1. diamond-cubic Ge (space group Fd-3m), Hg on Ge's site, at the measured lattice, charge -2: r²SCAN mean QTAIM charge q(Ge) of 4 atoms 2.5 Å from the centre of the defect 0.06 e, mean QTAIM charge q(Ge) of 11 atoms 4.0 Å from the centre of the defect 0.00 e